DFT results

We ran r2SCAN+rVV10 on Zr4Ta4SiGe3 (I4mm) (remark: doubtful: it includes the strain energy of another functional's geometry) and found that its E$_{form}$ is -0.73 eV/atom.